According to ωB97M-V/SMD//B3LYP-D4, Si-Si scission by OH⁻(aq) (Si model cluster: Si(SiH3)2(OH)-SiH3) (1 M etchant, no further explicit water, associative path) (remark: this method missed its lab check; with so few waters the separated reactants lie too high, so the etchant seems too reactive) has an electronic energy of the product complex relative to the isolated reactants of -156.8 kJ mol⁻¹. At the ωB97M-V/SMD//B3LYP-D4 level, cleavage of the Si–O bond in Si(CH3)2(OH)-OSi(OH)3, a molecular model of low-k organosilicate glass, by the H2PO4⁻ ion in water (plus 3 explicit H2O, etchant conc. 1 M, proceeding associatively) (remark: this method missed its lab check) shows an electronic energy of the product complex relative to the isolated reactants of -67.6 kJ mol⁻¹. According to ωB97M-V/SMD//B3LYP-D4, the aqueous cleavage of the Si-C bond of SiF3-CH2NH2 (a cluster model of a low-k film, as made or after a plasma) by OH⁻ (3 further explicit waters, etchant at 1 mol/L, associative path) (remark: this method missed its lab check) has an electronic energy of the product complex relative to the isolated reactants of -253.7 kJ mol⁻¹. At the ωB97M-V/SMD//B3LYP-D4 level, the aqueous cleavage of the Si-Si bond of Si(SiH3)2F-SiH3 (a cluster model of silicon) by water (helped by H3PO4) (3 further explicit waters, etchant at 1 mol/L, associative path) (remark: this method missed its lab check) shows an electronic energy of the product complex relative to the isolated reactants of -110.8 kJ mol⁻¹. According to ωB97M-V/SMD//B3LYP-D4, the aqueous cleavage of the Y-O bond of YF2(H2O)-OY(OH)2(H2O) (a cluster model of Y2O3) by H3PO4 (3 further explicit waters, etchant at 1 mol/L, a path on which the metal first binds the new group) (remark: this method missed its lab check; includes the metal's uptake of water; the metal may hold too few waters; forms with a further bridge, which can be much lower, were left out) has an electronic energy of the product complex relative to the isolated reactants of -241.2 kJ mol⁻¹. At the ωB97M-V/SMD//B3LYP-D4 level, rupture of the silicon–oxygen bond of the low-k organosilicate model compound Si(CH3)(OH)2-OSiH3 by HF in an aqueous medium (plus 2 explicit H2O, etchant conc. 1 M, proceeding associatively) (remark: this method missed its lab check) shows an electronic energy of the product complex relative to the isolated reactants of -48.4 kJ mol⁻¹. According to ωB97M-V/SMD//B3LYP-D4, the aqueous cleavage of the Si-O bond of Si(OH)3-OAs(OH)2 (a cluster model of arsenic-doped oxide) by HF with H3PO4 (microsolvated by 3 additional H2O, c(preassociated etchant) = 1 mol/L, associative path) (remark: this method missed its lab check) has an electronic energy of the product complex relative to the isolated reactants of -72.4 kJ mol⁻¹. At the ωB97M-V/SMD//B3LYP-D4 level, the H2PO4⁻-induced splitting of the Si–N bond of the water-solvated silicon nitride cluster Si(NH2)(OH)2-NH2 (plus 3 explicit H2O, etchant conc. 1 M, proceeding associatively) (remark: this method missed its lab check) shows an electronic energy of the product complex relative to the isolated reactants of -152.2 kJ mol⁻¹. According to ωB97M-V/SMD//B3LYP-D4, Ge(OGeH3)2(GeH3)-GeH3 + OH⁻ in water, Ge-Ge bond cleavage (cluster model of native-oxide-capped germanium) (plus 3 explicit H2O, etchant conc. 1 M, proceeding associatively) (remark: this method missed its lab check) has an electronic energy of the product complex relative to the isolated reactants of -65.7 kJ mol⁻¹. According to ωB97M-V/SMD//B3LYP-D4, aqueous H2O2 oxidation, with HCl participating, of the Ge–Si bond in a cluster mimicking SiGe (Ge(OH)3-SiH3) (+3 explicit H2O, [preassociated etchant] = 1 M, stepwise oxidation) (remark: this method missed its lab check) has an electronic energy of the product complex relative to the isolated reactants of -502.9 kJ mol⁻¹. According to ωB97M-V/SMD//B3LYP-D4, the Sc-O bond-breaking reaction in wet etching of Sc silicate by aqueous H3PO4 (cluster model Sc(OH)2(H2O)-OSi(OH)3) (3 added explicit waters, c(etchant) = 1 mol/L, via initial addition of the new group to the metal) (remark: this method missed its lab check; includes the metal's uptake of water; the metal may hold too few waters; forms with a further bridge, which can be much lower, were left out) has an electronic energy of the product complex relative to the isolated reactants of -176.9 kJ mol⁻¹. At the ωB97M-V/SMD//B3LYP-D4 level, the aqueous cleavage of the Si-O bond of Si(OH)F2-OH by HF2⁻ with NH4⁺ (microsolvated by 3 additional H2O, c(preassociated etchant) = 1 mol/L, associative path) (remark: this method missed its lab check) shows an electronic energy of the product complex relative to the isolated reactants of -89.3 kJ mol⁻¹. According to ωB97M-V/SMD//B3LYP-D4, the aqueous cleavage of the Si-Si bond of SiH2(OH)-SiH3 (a cluster model of silicon) by NH2O⁻ (3 further explicit waters, etchant at 1 mol/L, associative path) (remark: this method missed its lab check) has an electronic energy of the product complex relative to the isolated reactants of -163.7 kJ mol⁻¹. According to ωB97M-V/SMD//B3LYP-D4, aqueous-phase scission of the silicon–germanium bond in Si(OH)2F-GeH3 (a molecular model for SiGe) by the OH⁻ ion (plus 3 explicit H2O, etchant conc. 1 M, proceeding associatively) (remark: this method missed its lab check) has an electronic energy of the product complex relative to the isolated reactants of -181.8 kJ mol⁻¹. At the ωB97M-V/SMD//B3LYP-D4 level, the aqueous cleavage of the Sn-O bond of Sn(OH)3-OSn(OH)3 (a cluster model of SnO2) by HF2⁻ with NH4⁺ (3 further explicit waters, etchant at 1 mol/L, its parts already together, a path on which the metal first binds the new group) (remark: this method missed its lab check; includes the metal's uptake of water; the metal may hold too few waters; forms with a further bridge, which can be much lower, were left out) shows an electronic energy of the product complex relative to the isolated reactants of -208.1 kJ mol⁻¹. According to ωB97M-V/SMD//B3LYP-D4, the aqueous cleavage of the Si-O bond of Si(OSiH3)2(O⁻)-OSiH3 (a cluster model of SiO2 in an alkali) by HF with H3O⁺ (microsolvated by 3 additional H2O, c(preassociated etchant) = 1 mol/L, associative path) (remark: this method missed its lab check) has an electronic energy of the product complex relative to the isolated reactants of -137.4 kJ mol⁻¹.